* α-cristobalite SiO₂(101) surface with a single-silanol density of 4.9 nm⁻², reaction Cr(CO)6 → Cr(CO)5* + CO (neutral ligand's displacement), in-plane supercell area 1.63 nm²: HSE06-D3(BJ)//r2SCAN+rVV10 (remark: not checked against measurements) ΔE_ads before reaction (negative if bound) -0.58 eV, E(separated products) − E(separated reactants) 0.61 eV, overall reaction energy at the best site found, separated reactants to separated products 0.56 eV, reaction energy ΔE, separated reactants → adsorbed products (before desorption) 0.43 eV, energy needed to release the adsorbed product into the gas phase 0.18 eV
* Si(111), with one OH on each top Si atom, reaction O-H* + SiH3(NiPr2) → O-SiH3* + HNiPr2 (first ligand exchange), A_cell = 1.15 nm²: HSE06-D3(BJ)//r2SCAN+rVV10 (remark: not checked against measurements) pre-reaction adsorption energy (negative = energetically favorable) -0.57 eV, net energy change from isolated reactants to isolated products -0.78 eV, ΔE (separated reactants → adsorbed products, before desorption) -1.13 eV, energy change on desorption of the product molecule (adsorbed → gas) 0.35 eV
* H/Ge(111) at a coverage of one H on every top-layer Ge atom, etch step (*Ge)SiH2Cl + H2O(g) → *GeH + SiH2Cl(OH)(g) (H2O breaking the last Si-Ge back bond), A_cell = 1.25 nm²: r2SCAN+rVV10 (remark: not checked against measurements) energy of adsorption before reaction (negative = favourable) -0.19 eV, net energy change from isolated reactants to isolated products -0.55 eV, energy of the adsorbed products relative to the separated reactants -0.78 eV, energy required to desorb the volatile reaction product 0.23 eV
* β-Si₃N₄(0001) with 6.0 surface NH₂ and 6.0 surface NH species per square nanometre, reaction Ni(CO)4 → Ni(CO)3* + CO (neutral ligand's displacement), in-plane supercell area 1.50 nm²: ωB97M-V//r2SCAN+rVV10 (remark: not checked against measurements) ΔE_ads before reaction (negative if bound) -0.42 eV, E(separated products) − E(separated reactants) 0.32 eV, overall reaction energy at the best site found, separated reactants to separated products 0.11 eV, reaction energy ΔE, separated reactants → adsorbed products (before desorption) 0.24 eV, energy needed to release the adsorbed product into the gas phase 0.08 eV